DFT results

[HSE06 ΔSCF on r2SCAN+rVV10 geometries] fluorinated monoclinic HfO2(-111), with 18.3 F per nm², surface Hf atom (bonded to 3 O and 4 F, and to F of the adsorbate; 2.0 Å below the adsorbate-free surface's top heavy atom) beside reacted SF4 (split into F3S (with no bond to the surface) and F (on Hf)), coverage 0.76 per nm² (remark: its lab check passed, but had no case like this; the surface is metastable, as it has a lower form; its calibration, in a metal, may not carry over; other products may be lower; less sure for a transition metal in a compound): core-level Hf 4f7/2 binding energy (from the vacuum level of the adsorbate-free surface, calibrated to one measured line) = 24.98 eV